Calculated properties

Q: What does DFT-r2SCAN give for K2Cu2Si3C (space group I4mm) (remark: doubtful: the cell and its end members may not have kept one structure)?
A: The energy of mixing ΔE$_{mix}$ (reference states: KCuC$_{2}$ and KCuSi$_{2}$, both in space group P4/mmm) is 138.8 meV per atom.

Q: What does RPA@r2SCAN give for KCuSiC (space group P4mm)?
A: The energy of mixing ΔE$_{mix}$ (reference states: KCuC$_{2}$ and KCuSi$_{2}$, both in space group P4/mmm) is 206.7 meV per atom.